Calculated properties

L12 Pd3Fe by SevenNet-l3i5 (machine-learned potential) → average volume per atom 14.8 Å3/atom
rhombohedral AlPd2La [R-3m, No. 166] by PBEsol → average volume per atom 20.2 Å3/atom
rhombohedral TiSiC2 [R3m, No. 160], -1% uniaxial strain parallel to [0001] by rSCAN → average volume per atom 11.6 Å3/atom
monoclinic Ta2ScLaO8 [C2, No. 5] by SG4 → average volume per atom 12.3 Å3/atom
trigonal In2ScN3 [P-3m1, No. 164] by PET-OMat-S+D3(BJ) (machine-learned potential) → average volume per atom 12.2 Å3/atom
monoclinic CdAg2SiSe2S2 [Pc, No. 7] by PBEsol → average volume per atom 23.1 Å3/atom
triclinic ZnCdSi2SbP3 [P1, No. 1], at 8 gigapascals by SevenNet-l3i5 (machine-learned potential) → average volume per atom 20.4 Å3/atom
tetragonal Al8CoFeTi2 [I4/mmm, No. 139] by HISS → average volume per atom 14.4 Å3/atom